Computed values

| crystal | space group | system | functional | volume [Å³ per atom] |
|---|---|---|---|---|
| Mg7Gd6Cu16 | Fm-3m | - | PBE+U | 18.1 |
| In4AlBN6 | P3m1, no. 156 | - | DFT (r2SCAN) | 13.2 |
| Hf3Si3N8 | R3, no. 146 | - | SevenNet-0 (machine-learned potential) | 12.0 |
| ordered W0.125Mo0.875N | P3m1, no. 156 | +1% biaxial strain in the (0001) plane | r2SCAN+SOC | 10.2 |